Computed values

With GGA-PBEsol, we obtain for TaTiMoPt (space group I4/mmm, No. 139) a bulk modulus of 228 GPa.
With LDA, we obtain for a (001)-oriented Y2Ge3 surface (space group Immm, No. 71) (4.2 Å film) (remark: doubtful: it includes the strain energy of another functional's geometry) an E_surf of 1.85 J/m².
Calculations on the (100) surface of Cs2MoOBr5 (space group I4mm) (3.7 Å film) with r²SCAN+D3(BJ) yield a maximum local spin moment of 0.460 μ_B.
With PET-OMAD-S (machine-learned potential), we obtain for a neutral Mg antisite on the Cu site (site 4 of 4) in Mg3YCu8 (space group Cm, No. 8) (36-atom cell, from the pure elements) a ΔE_f of 0.48 eV.
With GGA-PBEsol, we obtain for a neutral Ni vacancy in ScNi2P2 (space group I4/mmm) (25-atom cell) a N(E) within ~0.4 eV of E_F of 0.356 states/eV per atom.
Calculations on substitutional Hf on the Zr site in ZrIrIn5 (space group P4/mmm, No. 123) (1 in 4) with r²SCAN yield a N(E) within ~0.4 eV of E_F of 0.404 states/eV per atom.
Calculations on a (100)-oriented GaAl2AsSb2 surface (space group I-4m2, No. 119) (4.2 Å film) with GGA-PBEsol yield a VBM depth below vacuum of 5.02 eV.
Calculations on MnNi2Al4 (space group R-3m, No. 166) with LDA yield a N(E) within ~0.4 eV of E_F of 0.588 states/eV per atom, an electron spin polarization in an energy window around E_F of -50.04 % and a maximum local spin moment of 1.861 μ_B.
With r²SCAN, we obtain for a (110)-oriented Sr2Ca surface (space group I4/mmm, No. 139) (14.5 Å film) a N(E) within ~0.2 eV of E_F of 1.261 states/eV per atom.
With PET-OMat-S (machine-learned potential), we obtain for substitutional Ba on the Y site in YRhH6 (space group R-3m, No. 166) (1 in 4) an energy of substitution of 1.08 eV.
With HSE06, we obtain for Li5PbNb2O8 (space group P2, No. 3) (close pair) (remark: doubtful) a calculated largest E_g near the Fermi energy of 2.593 eV and a total spin moment per cell of 0.000 μ_B.
Calculations on substitutional Si on the C site (site 2 of 2) in Nb4WC2N3 (space group P3m1, No. 156) (25% Si) with r²SCAN yield an a-axis length of 2.962 Å, a unit-cell parameter c of 15.03 Å, a doped-site bond distance d_avg, averaged over the 6 nearest neighbours of 2.700 Å and a relative variation of the volume per atom of 4.067 %.